Simulation summary

[PBEsol on rescaled r2SCAN geometries] tetragonal molybdenum disilicide in I4/mmm, tetragonal, decohesion at a (001) layer of iron atoms substituting for molybdenum, C11b, Fe areal density 2.44 atoms/nm², i.e. 1 per 4 primitive cells of the cleavage plane, no net charge, cleavage between layers separated by 1.33 Å, symmetric Si termination (remark: not checked against measurements): change in relaxed cleavage energy per iron atom (energy of segregation from the crystal to the cleaved surface, negative means embrittlement) = -1.19 eV, change in relaxed work of separation ΔW_sep/W_sep,0 relative to the pure crystal = -8.9 %, Griffith work of fracture after relaxation (both fracture surfaces together) = 4.81 J/m2